| compound | space group | system | theory | work function [eV] |
|---|---|---|---|---|
| (110) AuRuTi$_2$ surface | P4/mmm, no. 123 | 6.4 Å thick layer | r2SCAN+SOC | 4.33 |